Computed values

With r2SCAN ΔSCF on r2SCAN+rVV10 geometries, we obtain for a surface O atom (bonded to H and Hf, and to Si of the adsorbate; 0.1 Å above the adsorbate-free surface's top heavy atom) beside intact adsorbed Si(OEt)4 on hydroxylated (-111) face of monoclinic-phase HfO2 bearing 2.3 terminal and 2.3 bridging OH groups per square nanometer (areal coverage of 0.76 per square nanometer) (remark: its lab check passed, but had no case like this) a core-level O 1s binding energy (from the vacuum level of the adsorbate-free surface, calibrated to one measured line) of 537.20 eV, a core-level O 1s binding-energy shift (relative to the substrate's own line) of 2.00 eV, an initial-state part of the O 1s shift (relative to the substrate's own line) of 0.73 eV and a final-state (screening) part of the O 1s shift (relative to the substrate's own line) of 1.27 eV.

With ωB97M-V/SMD//B3LYP-D4, we obtain for the second intermediate in the aqueous cleavage of the Si-O bond of Si(OH)F2-OSiH3 (a cluster model of SiO2) by water (3 further explicit waters, in pure water, associative path; at this point: adduct) a Si-O Wiberg bond order (bond to the leaving group) of 0.68, an intrinsic atomic orbital charge on the central Si of 1.95 e and an intrinsic atomic orbital charge on the leaving O of -1.02 e.

Calculations on the reaction MoCl5 → MoCl4* + Cl* at a full inhibitor layer of 1-octanethiol (bound by OctSH + OH* → C8H17S* + H2O; 4.5 per nm²), less one molecule per cell, on amorphous Al2O3 with 7.2 OH per nm² (1.11 nm² cell) with HSE06-D3(BJ)//r2SCAN+rVV10 (remark: not checked against measurements; from a constrained structure, not a true saddle; one patch of a glass that a learned potential made; the slab has a lower form) yield a transition-state energy (relative to the separated reactants) of -0.28 eV, an activation barrier (from the adsorbed state) of 1.35 eV and a shift of the transition-state energy by the inhibitor (inhibited less uninhibited surface, each at its best site) of 1.68 eV.

Calculations on a substitutional Y impurity at the Mg site (Y_Mg) in tetragonal MgF2 with DD-RSH-CAM (remark: a lower state may be missing; a further charge may be stable; this method missed its lab check) yield a highest stable charge of 1 e and a lowest stable charge of -1 e.

With harmonic transition-state theory on r2SCAN+rVV10//rev-vdW-DF2, we obtain for the elementary step CCHCH(O)CHCHC* + O* → CCHCHC(O)CHC* + OH* on Ru(10-15) (remark: the same calculation in rev-vdW-DF2 missed its lab check on barriers; a much lower path may exist) a log10 of the forward rate constant in s⁻¹ (200 °C, per site at unit coverages) of -9.7, a log10 of the forward rate constant in s⁻¹ (300 °C, per site at unit coverages) of -5.6, a log10 of the forward rate constant in s⁻¹ (400 °C, per site at unit coverages) of -2.7 and a log10 of the backward rate constant in s⁻¹ (300 °C, per site at unit coverages) of -9.7.

With r2SCAN+rVV10, we obtain for the etch step (*N)SiF3 + HF(g) + HF(g) → *NH + HF(g) + SiF4(g) (HF breaking the last Si-N back bond, with a second HF as the proton's relay; once the site has reacted with 2 HF; the site also has a dative bond to *NH2) on amorphous Si3N4 with 4.3 NH2 and 4.3 NH per nm² (at the Si that starts bonded to F at 1.61, F at 1.61, F at 1.63, N at 1.73 and N at 2.15 Å, whose 1.73 Å bond breaks, 1.16 nm² cell) (remark: its edge-sharing tetrahedra may be unusually reactive; one patch of a glass that a learned potential made; one site of one small amorphous model; the surface is metastable, as it has a lower form) a highest occupied level of the slab (after the step, with any gaseous product gone, relative to vacuum) of -4.64 eV, a lowest unoccupied level of the slab (after the step, with any gaseous product gone, relative to vacuum) of -0.78 eV and a change in the cell's outward dipole (after the step, with any gaseous product gone, from the surface before the step) of 0.18 e Å.

With transition-state theory on rev-vdW-DF2//r2SCAN+rVV10, we obtain for the reaction Hf(NMe2)4 → C8H23HfN4* + H* (by C-H scission; Hf(NMe2)4 = tetrakis(dimethylamido)hafnium) at a full inhibitor layer of acetylacetone (enol) (bound by Hacac → C5H7O2* + ½ H2; 2.4 per nm²) on Pt(111) (clean surface) (1.67 nm² periodic slab, gas held at 10 Pa) (remark: not checked against measurements; with estimated vibrations) a log10 of the rate constant of the reaction from the adsorbed state in s⁻¹ (250 °C) of 7.2.

With HSE06 on r2SCAN geometries, we obtain for an O atom (bonded to 1 In, 1 Ga and 1 Zn; 3.68 Å from the defect) at interstitial H (charge +1; as a hydroxyl; nearest metals In at 2.6 Å, In at 2.6 Å, Zn at 3.7 Å, Zn at 3.7 Å and Zn at 3.8 Å) in amorphous InGaZnO4 of low density (4.75 g/cm³) (remark: such values missed their lab check; a learned potential made the glass) a quadrupole coupling C_Q of ¹⁷O of 6.11 MHz.

With ωB97M-V//ωB97X-D3(BJ), we obtain for the gas-phase dissociation AsH3⁺ → AsH2 + H⁺ (remark: not checked against measurements) a dissociation energy at 0 K of 6.84 eV.

With r2SCAN+rVV10 with HSE06 band edges, we obtain for W on Ga's site in zinc-blende GaSb in F-43m (remark: an unsure finite-size correction) a zero phonon line (hole capture at charge 0) of 0.46 eV, a relaxation energy (hole capture at charge 0) of 0.14 eV, a mean phonon energy (hole capture at charge 0) of 16 meV, a lower bound on the Huang Rhys factor (hole capture at charge 0) of 9.0, a classical barrier to nonradiative capture (hole capture at charge 0) of 0.19 eV and an emission width at 300 K (hole capture at charge 0) of 0.20 eV.

With ωB97X-D3(BJ), we obtain for gaseous In(Me-amd)⁺ (doublet, cation of: (N,N'-dimethylacetamidinato)indium) a Hirshfeld charge on the In atom of 0.56 e, a Hirshfeld charge on the N,N'-dimethylacetamidinato ligand of 0.44 e, a Hirshfeld spin population on the In atom of 0.00 and a Hirshfeld spin population on the N,N'-dimethylacetamidinato ligand of 1.

With PBE0-D3(BJ), we obtain for the gas-phase reaction BCl3(C2H4) → BCl3 + C2H4 (remark: a ligand is only loosely held) a B-C distance to the leaving ligand in the reactant of 3.428 Å, a total Wiberg-Mayer bond order to the leaving ligand of 0.00, a Bader charge on the leaving ligand in the reactant of 0.01 e and an electronic dissociation energy to unrelaxed fragments of 13 kJ/mol.

With transition-state theory on r2SCAN+rVV10, we obtain for the reaction O-H* + MoOCl4 → O-MoOCl3* + HCl on amorphous SiO2 with 4.1 OH per nm² (1.45 nm² cell, gas at 10 Pa) (remark: not checked against measurements; one patch of a glass that a learned potential made; the slab has a lower form) a Arrhenius activation energy of desorption of the gaseous product (250 °C) of 0.45 eV, a log10 of the prefactor of desorption of the gaseous product in s⁻¹ (250 °C) of 15.9 and a log10 of the rate constant of desorption of the gaseous product in s⁻¹ (250 °C) of 11.5.

Calculations on a pair of neutral O and Cu atoms in vacuum (lowest electronic state found, classical scattering, repulsive part of the potential, Cu projectile on a stationary O target, lab-frame energy) with scalar-relativistic r2SCAN (remark: not checked against measurements) yield a nuclear stopping cross section (at 497 eV) of 340 eV Å², a nuclear stopping cross section (at 1492 eV) of 586 eV Å², a nuclear stopping cross section (at 4972 eV) of 966 eV Å² and a nuclear stopping cross section (at 14916 eV) of 1300 eV Å².

Calculations on the reaction Si-Si + NH3 → Si-NH2 + H-Si of one molecule with one Si-Si bond in hydrogenated amorphous silicon, with 10% H (modelled as H12Si108) (lowest found in a search over such bonds) with r2SCAN on r2SCAN+rVV10 geometries (remark: barely checked against measurements; a learned potential made the glass; some cells of the glass have a lower form; probably about 0.2 eV too low, to judge by coupled cluster on molecules; the energy may include a settling of the glass) yield a transition-state energy (relative to the free gas and the empty glass) of 0.48 eV.

With r2SCAN+rVV10, we obtain for a free-standing (100) film of 3 cation layers cut from body-centred tetragonal (P42/mnm) ZnO (indexed with a = 5.5 Å, b = 5.5 Å, c = 3.3 Å, no adsorbates) (remark: not checked against measurements) a polar displacement of the cations relative to the anions in the film's middle (in-plane magnitude) of 0.023 Å and a polar displacement of the cations relative to the anions in the film's middle (out-of-plane magnitude) of 0.000 Å.

With HSE06 on r2SCAN geometries, we obtain for an O atom (bonded to 2 In and 2 Zn; 2.69 Å from the defect) at an O vacancy (charge 0; the missing O was bonded to 4 In; nearest metals In at 1.7 Å, In at 2.2 Å, In at 2.3 Å, In at 2.6 Å and Zn at 3.1 Å) in amorphous In-Zn oxide (In:Zn = 1:1) (remark: such values missed their lab check; a learned potential made the glass; includes a lasting rearrangement of the glass; the sign means little, as η is near 1) a quadrupole coupling C_Q of ¹⁷O of 2.74 MHz.

With RPBE//r2SCAN+rVV10, we obtain for the reaction SnH4(g) → SnH3* + H* (dissociative adsorption) at two neighbouring top atoms (bare Si and bare Si) on otherwise H-covered Si(111) (1.15 nm² cell) (remark: not checked against measurements) a reaction energy (from the separated reactants to the product) of -2.31 eV.

With rev-vdW-DF2, we obtain for BH2N(C(CH3)(NCH3))(CH3)/Ir(111) (remark: this method missed its lab check on binding energies; a bond is so stretched that an adsorbate may be little more than its pieces; some starts fell apart, so it may be short-lived) a harmonic free energy of adsorption at 10 Pa (200 °C) of -1.31 eV, a harmonic free energy of adsorption at 10 Pa (300 °C) of -0.96 eV and a harmonic free energy of adsorption at 10 Pa (400 °C) of -0.63 eV.

With HSE06 on r2SCAN geometries, we obtain for antimony-doped 4H-SiC (P6_3mc) containing 1.3×10²¹ cm⁻³ of substitutional Sb_Si (2.78% of that sublattice) (periodically repeated neutral dopants, k site coordinated by 4 C, r2SCAN lattice constants of the pristine host, site symmetry 3m, no SOC) (remark: not checked against measurements) a calculated band gap of the undoped host of 3.137 eV.

With LAK on r2SCAN geometries, we obtain for the P63mc phase of GaN incorporating 2.7×10²¹ O atoms per cm³ in place of 6.25% of its N atoms (non-SOC calculation, ordered array of neutral impurities, host at its undoped r2SCAN lattice constants) (remark: not checked against measurements) a number of free electrons per dopant of 1.

Calculations on a substrate-free Hf0.5Zr0.5O2 film with a thickness of 5 cation layers, cut parallel to the (111) plane of the polar Pca21 crystal (polar c axis, layer-by-layer Hf/Zr ordering, 6 adsorbed H2O per face per 45 Å² surface unit cell) with r2SCAN+rVV10 (remark: not checked against measurements) yield a mean bond length of O bound to 3 cations (at the polarization's negative face) of 2.11 Å, a mean Bader charge of O bound to 3 cations (at the polarization's negative face) of -1.32 e, a mean bond length of O bound to 4 cations (at the polarization's negative face) of 2.18 Å, a mean Bader charge of O bound to 4 cations (at the polarization's negative face) of -1.34 e, a mean bond length of OH bound to 1 cation (at the polarization's negative face) of 2.09 Å and a mean Bader charge of OH bound to 1 cation (at the polarization's negative face) of -0.67 e.

Calculations on the aqueous cleavage of the Zn-O bond of Zn(OH)(H2O)2-OGa(OH)2(H2O) (a cluster model of an oxide of In, Ga, Zn or Sn, such as IGZO or ITO) by water (neat H₂O, hydrolytic route, 3 added explicit H₂O) with PBE0-D3(BJ)/SMD//B3LYP-D4 (remark: this method missed its lab check; includes the metal's uptake of water; the metal may hold too few waters; forms with a further bridge, which can be much lower, were left out) yield a Gibbs energy of the reactant complex relative to the separated reactants (25 °C) of -12.5 kJ/mol, a Gibbs energy of the transition state relative to the separated reactants (Zn-O breaks, 25 °C) of 25.9 kJ/mol and a Gibbs energy of the product complex relative to the separated reactants (25 °C) of 1.8 kJ/mol.

With r2SCAN on r2SCAN+rVV10 geometries, we obtain for a C atom (in C7H7O; bonded to H and 2 C; one of 5 alike) of reacted benzaldehyde (turned into C7H7O (with H from the slab, on Si)) on H:Si0.5Ge0.5(100)-(2×1) with both atoms of every dimer singly H-terminated (areal coverage of 0.82 per square nanometer) (remark: one random arrangement of the alloy; other products may be lower) a Bader charge of C (ground state) of -0.04 e, a Bader charge of C (with the core hole, counting its charge) of -1.24 e, an adsorbate's gain of Bader electrons with the core hole (which overstates the charge transfer) of 0.09 and a range of the initial-state C 1s shifts over the like atoms (highest less lowest) of 0.14 eV.

With PBEsol (partly with r2SCAN force constants) + T-matrix, we obtain for a substitutional In dopant (In_Ge) in diamond-cubic Ge (charge state -1) (remark: not checked against measurements; the host's gap nearly or wholly closes in this functional) a resonant phonon-scattering frequency of 1.6 THz.

With DFT-HSE06, we obtain for N at an interstitial site (N_i) in ZB GaAs a distance from the N atom to its nearest neighbour, As (charge +1) of 1.75 Å, a distance from the N atom to its nearest neighbour, As (charge 0) of 1.78 Å and a distance from the N atom to its nearest neighbour, As (charge -1) of 1.83 Å.

Calculations on a Ga atom (bonded to 5 O at 1.82 to 2.07 Å) in amorphous In-Ga-Zn-O (In:Ga:Zn = 2:2:1) (defect-free, melt-quenched sample 7) with HSE06 on r2SCAN geometries (remark: such values missed their lab check; a learned potential made the glass) yield a quadrupole coupling C_Q of ⁷¹Ga of -17.0 MHz.

Calculations on Pca2₁ Hf0.5Zr0.5O2 with 6.25% Ce on the cation sites ((111) thin film under +2% epitaxial strain, equal biaxial, one Hf15Zr15Ce2O64 SQS supercell, single-domain, Cartesian 1 along the longest lattice vector of the polar cell, 3 along +P with fluorite as the zero of polarization) with r2SCAN+rVV10 (remark: not checked against measurements) yield an elastic constant C11 of 303 GPa, an elastic constant C22 of 374 GPa, an elastic constant C33 of 369 GPa, an elastic constant C23 of 117 GPa, an elastic constant C13 of 83 GPa and an elastic constant C12 of 110 GPa.

Calculations on the polar Pca2₁ phase of HfO2 with 3.12 cat.% Ta and N on 1.56% of anion sites (σ = 0, Hf31TaO63N SQS (one configuration), monodomain, direction 1 = longest axis, direction 3 = +P defined from the fluorite structure) with r2SCAN+rVV10 (remark: not checked against measurements) yield a piezoelectric constant e33 of -1.36 C/m², a piezoelectric constant e31 of -1.69 C/m², a piezoelectric constant e32 of -1.49 C/m², a piezoelectric constant e15 of -0.26 C/m² and a piezoelectric constant e24 of 0.67 C/m².

With TASK, we obtain for an O vacancy with added S near the interface of amorphous HfO2 on amorphous In2O3 (0.6 Å into the amorphous In2O3 from interface 1) (remark: one site in one model; the glass itself may hold the carrier; includes a wider rearrangement of the stack; the same calculation in HSE06 missed its lab check) a transition level above valence band of amorphous In2O3 (+2/0) of 0.90 eV.

Calculations on the gas-phase reaction [AlI3]2 → 2 AlI3 with a collision-limit estimate on PBE0-D3(BJ) (remark: not checked against measurements) yield a log10 of an upper bound on the high-pressure rate constant in s⁻¹ (200 °C) of 6.1, a log10 of an upper bound on the high-pressure rate constant in s⁻¹ (300 °C) of 8.4 and a log10 of an upper bound on the high-pressure rate constant in s⁻¹ (400 °C) of 10.1.

Calculations on the reaction CH3Cl(g) → CH3* + Cl* (dissociative adsorption; CH3 goes to the C atom and Cl to the Si atom) at an atom of a step's edge and a top atom bonded to it (bare C and bare Si) on otherwise H-terminated 4H-SiC(0001) with bilayer steps (in-plane supercell area 2.62 nm²) with r2SCAN+rVV10 yield a C-C distance at the transition state (a bond that the reaction forms) of 3.32 Å, a Cl-Si distance at the transition state (a bond that the reaction forms) of 2.17 Å, a C-Cl distance at the transition state (a bond that the reaction breaks) of 2.31 Å and a lower bound on the transition state's imaginary frequency of 535 cm-1.